DFT results

Formula & Symmetry & Method & Remark & Result \\
\hline
CuNb$_2$O$_6$ (copper niobate) & C2/m & r²SCAN & has imaginary modes & most imaginary phonon frequency -119 cm-1; highest phonon frequency 890 cm-1; highest longitudinal phonon frequency at gamma 887 cm-1 \\
Ba2FeTeO6 & C2/m & r²SCAN+U & has imaginary modes & most imaginary phonon frequency -97 cm-1; highest phonon frequency 734 cm-1; highest longitudinal phonon frequency at gamma 730 cm-1 \\
Ba2AlTe4 & P21/m & r²SCAN+rVV10 & has imaginary modes & most imaginary phonon frequency -106 cm-1; highest phonon frequency 346 cm-1 \\
BiFeTaO6 & P42nm & r²SCAN+U & has imaginary modes & most imaginary phonon frequency -362 cm-1 \\
Ag2PdCl4 & Cmce & r²SCAN & has imaginary modes & most imaginary phonon frequency -17 cm-1; highest phonon frequency 325 cm-1; highest longitudinal phonon frequency at gamma 325 cm-1 \\
ZnSeO$_4$ (zinc selenate) & Pnma & r²SCAN & has imaginary modes & most imaginary phonon frequency -12 cm-1; highest phonon frequency 947 cm-1; highest longitudinal phonon frequency at gamma 947 cm-1 \\
Sr$_7$ZrSi$_6$O$_{21}$ & R$\bar{3}$ & r²SCAN & has imaginary modes & most imaginary phonon frequency -51 cm-1; highest phonon frequency 1070 cm-1; highest longitudinal phonon frequency at gamma 1067 cm-1 \\
ThP2O7 & Pa-3 & r²SCAN & has imaginary modes & most imaginary phonon frequency -80 cm-1; highest phonon frequency 1242 cm-1; highest longitudinal phonon frequency at gamma 1237 cm-1 \\
BaVS$_3$ (barium vanadium sulfide) & Cmc2$_1$ & r²SCAN & has imaginary modes & most imaginary phonon frequency -27 cm-1; highest phonon frequency 479 cm-1; highest longitudinal phonon frequency at gamma 479 cm-1 \\
NaReCl$_6$ & C2/m & r²SCAN+rVV10 & has imaginary modes & most imaginary phonon frequency -35 cm-1 \\
LiHP$_2$O$_6$ & C2/c & r²SCAN & has imaginary modes & most imaginary phonon frequency -541 cm-1; highest phonon frequency 1454 cm-1; highest longitudinal phonon frequency at gamma 1454 cm-1 \\
cubic TiS2 & Fd-3m & r²SCAN & has imaginary modes & most imaginary phonon frequency -60 cm-1 \\